crystal, symmetry, system, method, remark, result
rhombohedral MgHfAs2(11-20) slab, "R3m, no. 160", 9.5 Å film, DFT (LDA), doubtful: it includes the strain energy of another functional's geometry, γ_surf 1.16 J/m2
rhombohedral Sc2AsO, "R-3m, no. 166", "Cl(O) center, 25% Cl", AM05, -, DOS near E_F (about ±0.4 eV) 0.384 states/eV per atom
tetragonal Tl2ZnSnSe4, "I-42m, no. 121", -, r2SCAN+SOC, -, m_e* 0.41 m_e
LaCuGa, P-62m, -, r2SCAN+SOC, doubtful: it includes the strain energy of another functional's geometry, ΔH_f -0.45 eV atom⁻¹
monoclinic Mg2Cd3Se2Te3, "Cm, no. 8", "Br(Te) center (site 2 of 3), 1 in 9", DFT-PBEsol, -, ΔE_sub 0.32 eV
cubic Zr6GaBi, "Pm-3, no. 200", "Ge(Ga) center, 1 in 4", DFT-HSE06, -, ΔE_sub -0.26 eV
monoclinic W3ReS2Se6, "Pm, no. 6", -, optB88-vdW, doubtful: the cell's symmetry or starting geometry may have kept it from a lower structure, DOS near E_F (about ±0.4 eV) 0.205 states/eV per atom
trigonal TiSn3S6Se2, "P-3m1, no. 164", "V(Se)× center, 36-atom cell", B3PW91, "doubtful: the cells may differ in a second way, such as a distortion that only some of them made, so their differences needn't come from the stated change", theoretical widest gap in the density of states around E_F 1.388 eV; theoretical energy gap between occupied and unoccupied states 1.388 eV
cubic Pd16Se7, "I-43m, no. 217", -, DFT-r2SCAN, -, a-axis length 9.256 Å
tetragonal Co8Au, "I4/mmm, no. 139", -, DFT-r2SCAN, -, ΔH_f 0.06 eV atom⁻¹
InGa6P3As4, P1, "neutral Ga vacancy (site 6 of 6), 28-atom cell, from the pure elements", DFT-PBEsol, -, E_form 3.52 eV
V3Cr4, R3m, "Ti substituting for V (site 1 of 3), 1 in 12", r2SCAN-L, -, DOS near E_F (about ±0.4 eV) 0.942 states/eV per atom
K2IrCl2Br4, C2/m, "(001) surface, 5.8 Å film", SevenNet-0 (machine-learned potential), -, γ_surf 0.05 J/m2
monoclinic InSnI3(110) slab, "C2/m, no. 12", 4.3 Å film, DFT-r2SCAN, -, γ_surf 0.09 J/m2
TaMoW2Se8, Pmm2, -, r2SCAN+D3(BJ), -, crystallographic density D_x 8.464 g/cc; mean nearest-neighbor separation 2.537 Å; a-axis length 3.341 Å; b lattice parameter 12.95 Å; cell length c 5.789 Å; average distance d_avg from W to the 6 nearest atoms 2.537 Å
orthorhombic LaZrCu(100) slab, "Cmcm, no. 63", 10.1 Å film, DFT-HSE06, -, DOS near E_F (about ±0.2 eV) 0.844 states/eV per atom
SrLa5Ag6, -, "(010) slab, about 8 Å thick ({110} on the underlying cubic axes), with Cu for the outermost Ag", DFT-PBEsol, -, mean nearest-neighbor separation 3.060 Å; thickness between the outermost atoms 5.346 Å; distance from a substituted site to the nearest host atom in the film 2.901 Å
BaSr2FeO5, -, "(010) film, about 12 Å thick (on the ordered crystal's own axes), with S for the outermost O", DFT-HSE06, doubtful, valence band maximum below the vacuum level 4.45 eV
Ta2Pt9In, P4/mmm, "Zr substituting for Ta, 1 in 4", DFT-PBEsol, -, ΔE_sub -1.83 eV
YZrBi, I4/mmm, "(100) surface, 6.4 Å film", r2SCAN+SOC, doubtful, DOS near E_F (about ±0.2 eV) 1.380 states/eV per atom
tetragonal Ba2IrO4, "I4/mmm, no. 139", "Rb(Ba) center, 1 in 10", vdW-DF2, -, DOS near E_F (about ±0.4 eV) 0.517 states/eV per atom
tetragonal Pd3Al, "I4/mcm, no. 140", -, DFT-PBEsol, without LO-TO splitting, top zone-centre optical mode 318 cm^-1
tetragonal AgCu2MnSe4, "I-42m, no. 121", "Pb(Mn) center, 1 in 4", DFT-PBEsol, -, DOS near E_F (about ±0.4 eV) 0.565 states/eV per atom; DOS spin polarization near E_F 27.47 %; total spin moment per cell 5.961 μB; maximum local spin moment 2.913 μB
hexagonal HfRhAs(10-10) slab, "P-62m, no. 189", 22.9 Å film, DFT-r2SCAN, -, mean nearest-neighbor separation 2.574 Å; distance between the top and bottom atomic planes of the slab 21.69 Å; shortest interatomic distance 2.455 Å